Simulation summary

With isotropic Eliashberg theory in PBEsol, we obtain for Sc$_{2}$TcSi (space group Fm$\bar{3}$m, no. 225) a T$_{c}$ (isotropic Migdal–Eliashberg) of 0.2 K.